Computed values

1. GaAl₃As₃Bi (space group Pmm2, #25): MS1 calculated smallest direct gap 0.772 eV